1. HfAuIn [I4/mmm]: r2SCAN meta-GGA lightness (L*) 82, color coordinate a* -3, CIELAB yellow-blue coordinate b* -1, chroma C* 3
2. DyCo4B [P6/mmm]: r2SCAN meta-GGA lightness (L*) 81, color coordinate a* 1, CIELAB yellow-blue coordinate b* 4, chroma C* 4
3. V6Ga2Al [P-1]: r2SCAN meta-GGA lightness (L*) 78, color coordinate a* 2, CIELAB yellow-blue coordinate b* 0.00, chroma C* 2
4. BaSrAuGeSi2 [Fmmm]: r2SCAN meta-GGA lightness (L*) 72, color coordinate a* -2, CIELAB yellow-blue coordinate b* 2, chroma C* 3
5. CaMgGa6 [Pmm2]: r2SCAN meta-GGA lightness (L*) 86, color coordinate a* 0.00, CIELAB yellow-blue coordinate b* -1, chroma C* 1
6. Cr2CoB2 [P4/mbm]: r2SCAN meta-GGA lightness (L*) 78, color coordinate a* -2, CIELAB yellow-blue coordinate b* 4, chroma C* 5
7. Y2Rh5SnB2 [P4/mbm]: r2SCAN meta-GGA lightness (L*) 75, color coordinate a* -1, CIELAB yellow-blue coordinate b* 3, chroma C* 3
8. Sc3Ni3In [Cmcm]: r2SCAN meta-GGA lightness (L*) 77, color coordinate a* 0.00, CIELAB yellow-blue coordinate b* 2, chroma C* 2